Calculated properties

r2SCAN+U predicts that Fe3RuV2O12 in Cc, monoclinic has a current spin polarization along the optimal direction of 0.0 %, a maximum altermagnetic splitting ΔE_max of 0.00 eV, an average altermagnetic (AM) splitting of opposite-spin bands of 0.000 eV and an energy of the lowest non-altermagnetic order relative to the lowest altermagnetic order of -42.5 meV per magnetic atom.
DFT (PBEsol) predicts that Ir6PtB3 in P-6m2 has a density of 19.07 g/cm³ and a N(E_F) of 0.67 per eV per atom.
the Bethe-Salpeter equation (on r2SCAN's bands) gives Cs2MgScCl6 in P-6m2 (gap: HSE06) a S_1 exciton binding energy (BSE) of 2.256 eV, an energy of the first bright exciton relative to the lowest singlet exciton of 1572 meV, a total oscillator strength of the lowest bright exciton of 0.12 per nm³, a polarization-maximized oscillator strength of the lowest bright excitonic transition of 0.2 per nm³ and a singlet–triplet energy gap ΔE_ST of 393.8 meV.
r2SCAN+U gives Cr2Si5O12 in C222, orthorhombic a calculated min. direct gap of 3.45 eV.
r2SCAN+U predicts that Li2FeF4 in C2 has a density of 3.20 g/cm³ and an energy relative to competing phases of 63 meV atom⁻¹.
DFT (r2SCAN) gives NaSrIn8 in P4/mmm, tetragonal a magnetic moment per atom of 0.00 μ_B/atom.
DFT (r2SCAN) predicts that K2LiTi3As4 in C222, orthorhombic has a density of 3.48 g/cm³, an energy relative to competing phases of 72 meV atom⁻¹ and an E_coh of 3.71 eV atom⁻¹.
DFT (r2SCAN) predicts that AlTi3CN3 in Pm-3m, cubic has an elastic shear modulus of 213 GPa and a Young's modulus (Y) of 510 GPa.
DFT (r2SCAN) predicts that Mo in Im-3m, cubic has a density of 10.19 g/cm³, an energy relative to competing phases of 2 meV atom⁻¹, an E_coh of 5.63 eV atom⁻¹ and a N(E_F) of 0.55 per eV per atom. Measurements on Mo (Im-3m) find a density of 10.2 g/cm³ (cubic) and a cohesive energy of 6.88 eV per atom (heat of sublimation).
DFT (r2SCAN) predicts that ZrW2O6 in P42/mnm, tetragonal has a ΔE_f of -2.46 eV atom⁻¹.
r2SCAN+rVV10 gives tolbachite (CuCl2) a magnetic moment per atom of 0.00 μ_B/atom.
DFT (PBE) gives CeCr2Si2N in P4/mmm, tetragonal a volume per atom of 13.9 A^3/atom.
r2SCAN+U gives LiNiRuO4 in P2/m, monoclinic a ΔE_f of -1.41 eV atom⁻¹.
hybrid DFT (HSE06) predicts that Li9SbAs2 in I4/mmm, tetragonal has a ΔE_f of -0.75 eV atom⁻¹.
DFT (r2SCAN) predicts that HfZrNb2Ge in I4/mmm has a ΔE_f of -0.31 eV atom⁻¹.
optB86b-vdW gives Ti2AgGa in I4/mmm, tetragonal a calculated bandgap energy of 0.00 eV.
r2SCAN+rVV10 gives HgAuI3 in P21, monoclinic (NSP calculation) a ΔE_f of -0.19 eV atom⁻¹.
r2SCAN+rVV10 gives Li2(HF)2(HF2)2·H2O in C2, monoclinic (orbitals: F H Li O) an O p-projected share of the highest occupied states of the isolated monolayer of 83 %, a proportion of fluorine s states at the bottom of the conduction band of a free-standing single layer of 12 %, a F p-projected share of the lowest unoccupied states of the isolated monolayer of 2 %, a proportion of hydrogen s states at the bottom of the conduction band of a free-standing single layer of 18 %, a proportion of lithium s states at the bottom of the conduction band of a free-standing single layer of 54 % and a proportion of oxygen s states at the bottom of the conduction band of a free-standing single layer of 6 %.
LAK gives RbLi2BP2 in I4/mmm, tetragonal a ΔE_f of -0.61 eV atom⁻¹.
DFT (r2SCAN) gives Th2GeO6 in Ccce, orthorhombic an electronic contribution to the dielectric constant from r2SCAN of 4.27.
DFT (r2SCAN) gives La2ZnSi3 in P6/mmm, hexagonal a volume per atom of 21.9 A^3/atom.
DFT (PBE) gives Na2ZnH4 in I-42d a volume per atom of 14.6 A^3/atom.
DFT (LDA) predicts that GdTa4C5 in R-3m, rhombohedral (compare: mixture) has a LDA equilibrium volume of 11.49 A^3/atom, an E_form calculated within the LDA of -0.624 eV atom⁻¹ and a highest LDA on-site magnetic moment of 6.76 μB.
r2SCAN+rVV10 gives BiAl2AsO6 in P-3, trigonal a calculated bandgap energy of 2.92 eV.
DFT (r2SCAN) gives Li2B3N3Se in P321, trigonal a magnetic moment per atom of 0.00 μ_B/atom.
DFT (r2SCAN) gives Gd2Ru2In in Immm a bulk elastic modulus of 103 GPa.
r2SCAN+U gives Sr4Co2Fe2O11 in P2/m, monoclinic a ΔE_f of -2.16 eV atom⁻¹.
PET-MAD, harmonic (on a structure that the potential relaxed and DFT didn't) predicts that Mg2AsN3 in Cc, monoclinic has a lowest Γ-point optical phonon frequency from a machine-learned potential (negative if imaginary) of 164 cm^-1, a highest zone-centre mode wavenumber from an ML force field neglecting LO/TO splitting of 832 cm^-1, a lowest cell-doubling zone-boundary phonon frequency (MLIP, imaginary modes shown as negative) of 104 cm^-1, a wavenumber of the largest imaginary mode from a machine-learned force field (written as negative, 0 if absent) of 0 cm^-1, a highest phonon frequency from a machine-learned interatomic potential of 881 cm^-1 and a mean phonon frequency ⟨ω⟩ (MLIP) of 439 cm^-1.
DD-RSH-CAM with spin-orbit coupling gives CsLuO2 in P63/mmc, hexagonal a calculated bandgap energy of 5.29 eV.
DFT (r2SCAN) gives GdBi2 in P4/nmm, tetragonal a magnetic moment per atom of 0.00 μ_B/atom.
DFT (r2SCAN) predicts that KIr2Ge2 in I4/mmm, tetragonal has an elastic shear modulus of 45 GPa and a Young's modulus (Y) of 106 GPa.
DFT (PBE) gives CoTeS8 in P1, triclinic a magnetic moment per atom of 0.00 μ_B/atom.